Simulation summary

GW (G₀W₀@PBEsol) gives trigonal MoPd$_{2}$Au$_{2}$ (P-3m1) a D(E) averaged from about 0.2 eV below to about 0.2 eV above E$_{F}$ of 0.755 states/eV per atom.
r2SCAN meta-GGA gives Nb2Ta2CN3 (Pm) a D(E) averaged from about 0.2 eV below to about 0.2 eV above E$_{F}$ of 0.406 states/eV per atom.
DFT (PBEsol) gives tetragonal Nb$_{2}$Zn (P4/nmm) a D(E) averaged from about 0.2 eV below to about 0.2 eV above E$_{F}$ of 0.924 states/eV per atom.
HSE06 hybrid DFT predicts that orthorhombic ordered Zr$_{1.5}$Ti$_{0.5}$N (Amm2) has a D(E) averaged from about 0.2 eV below to about 0.2 eV above E$_{F}$ of 0.376 states/eV per atom.
rVV10 gives TiSe2 (R3m) a D(E) averaged from about 0.2 eV below to about 0.2 eV above E$_{F}$ of 0.716 states/eV per atom and an average band velocity magnitude at E$_{F}$ of 1.484 10⁵ m/s.
DFT (PBEsol) gives Gd2BiO2 (I4/mmm) (+2% biaxial strain in the (001) plane) a D(E) averaged from about 0.2 eV below to about 0.2 eV above E$_{F}$ of 0.146 states/eV per atom, an electron spin polarization in an energy window around E$_{F}$ of -9.61 %, a largest local spin magnetic moment μ$_{spin}$ of 6.836 μB, an E$_{strain}$ of 8.315 meV per atom and a half-trace of the in-plane stress tensor (compression negative) of 3.194 GPa.
rSCAN gives cubic Ti$_{3}$SiC (Pm-3m) (with the lattice vectors of Ti$_{3}$GaC) a D(E) averaged from about 0.2 eV below to about 0.2 eV above E$_{F}$ of 0.993 states/eV per atom.
DFT (PBEsol) predicts that cubic HfNi$_{4}$Au (F-43m) has a D(E) averaged from about 0.2 eV below to about 0.2 eV above E$_{F}$ of 0.638 states/eV per atom, a G$_{Hill}$ of 100.7 GPa, a polycrystalline Young's modulus (Hill) of 261.5 GPa, a single-crystal elastic constant C11 of 334.2 GPa, a single-crystal elastic constant C12 of 156.8 GPa and a single-crystal elastic constant C44 of 109.7 GPa.
rMS-RPBEl gives tetragonal La$_{3}$Ag (P4/mmm) (with the lattice vectors of La$_{3}$Cu) a D(E) averaged from about 0.2 eV below to about 0.2 eV above E$_{F}$ of 1.257 states/eV per atom and an average band velocity magnitude at E$_{F}$ of 3.514 10⁵ m/s.
vdW-DF-cx predicts that trigonal KSi (P3m1) has a D(E) averaged from about 0.2 eV below to about 0.2 eV above E$_{F}$ of 0.340 states/eV per atom and an average band velocity magnitude at E$_{F}$ of 3.435 10⁵ m/s.
HSEsol predicts that cubic LuAl (Pm-3m) has a D(E) averaged from about 0.2 eV below to about 0.2 eV above E$_{F}$ of 0.311 states/eV per atom and an average band velocity magnitude at E$_{F}$ of 8.391 10⁵ m/s.
DFT (PBEsol) gives ScNb2B6 (P6/mmm) a D(E) averaged from about 0.2 eV below to about 0.2 eV above E$_{F}$ of 0.208 states/eV per atom, a G$_{Hill}$ of 237.8 GPa, a polycrystalline Young's modulus (Hill) of 552.0 GPa, a single-crystal elastic constant C11 of 609.9 GPa, a single-crystal elastic constant C12 of 86.29 GPa and a single-crystal elastic constant C13 of 151.4 GPa.
HSE06 hybrid DFT predicts that tetragonal ScPtCu (I4mm) has a D(E) averaged from about 0.2 eV below to about 0.2 eV above E$_{F}$ of 0.420 states/eV per atom and an average band velocity magnitude at E$_{F}$ of 5.375 10⁵ m/s.
MS2 predicts that tetragonal BaCaAlAu$_{2}$ (I-4m2) has a D(E) averaged from about 0.2 eV below to about 0.2 eV above E$_{F}$ of 0.632 states/eV per atom.
PBEsol+SOC predicts that tetragonal Fe$_{2}$Ni$_{3}$Ag (P4/mmm) has a D(E) averaged from about 0.2 eV below to about 0.2 eV above E$_{F}$ of 0.785 states/eV per atom, a largest local spin magnetic moment μ$_{spin}$ of 2.580 μB and a max. abs. orbital moment on a single atom of 0.056 μB.
HSE06 hybrid DFT gives SrCu3 (R-3m) a D(E) averaged from about 0.2 eV below to about 0.2 eV above E$_{F}$ of 0.312 states/eV per atom and an average band velocity magnitude at E$_{F}$ of 8.435 10⁵ m/s.